Calculated properties

r2SCAN run on low-density non-crystalline InGaZnO4 (mass density 4.75 g/cm³), Zn atom (bonded to 3 O; 2.39 Å from the defect) at interstitial H (charge +1; as a hydroxyl; nearest metals Ga at 2.2 Å, Zn at 2.3 Å, Zn at 2.4 Å, In at 3.1 Å and Ga at 3.1 Å) (remark: not checked against measurements; a learned potential made the glass; includes a lasting rearrangement of the glass; without the cell's charged background, about 0.2 eV higher per unit of positive charge; with the core hole its sign may differ) finished: initial-state Zn 1s binding-energy shift (relative to its element's mean in the defect-free film) = 0.94 eV, initial-state Zn 1s binding-energy shift (relative to the same atom without the defect) = 0.11 eV